formula, theory, remark, result
Ag3PS4(010) (Pmn2_1) on Tm2O2S(0001) (P-3m1), r²SCAN+rVV10 with HSE06 band edges, 4f levels left out, valence offset (film less substrate) 0.49 eV; conduction offset (film less substrate) -1.35 eV
Co(0001)/Sc2O3(110), r²SCAN+rVV10, -, spacing 1.80 Å
PtSn4 on Ga2AsSb(001), DFT (r2SCAN), -, interface energy 0.53 J/m²
Ta2C(0001) (P-3m1) on a RuGa2(001) (Fddd) substrate, r²SCAN+rVV10, this method failed a lab check: work of separation, work of separation 4.77 J/m²